DFT-r2SCAN gives tetragonal RbNa2SbO4 (space group I-42m) ((001) in-plane biaxial strain of +3%) a static dielectric constant ε_0 of 6.7.

DFT-PBEsol gives tetragonal TiHf2CN2 (space group I4mm) a volume of 11.1 Å³ per atom.

MACE-MPA-0 (machine-learned potential) predicts that monoclinic Ba2MgInAu4Zn4 (space group C2/m) has a transverse wave speed c_T in a polycrystalline solid of 1.509 km/s and a Debye temperature (elastic) of 176.1 K.

DFT-PBEsol predicts that monoclinic Sr2ZnGa3 (space group Cm) has a density of 5.497 g/cm^3, an avg. NN distance r_NN of 2.824 Å, a lattice parameter a of 10.86 Å, a cell length b of 4.592 Å, a c-axis lattice parameter of 7.638 Å and a cell angle beta (conventional cell) of 134.5 °.